Computed values

Within PBEsol on HSE06 geometries, interstitial Au in monoclinic HfO2 in P21/c (charge +2, spin 1/2, about Ci symmetry, nucleus: Hf with 7 O at 2.02 to 2.32 Å, 3.32 Å from the atom with the most spin, mean of 2 alike) (remark: this charge is never the stable one) is found to have a net spin on the atom (in its Voronoi cell) of 0.002 electrons.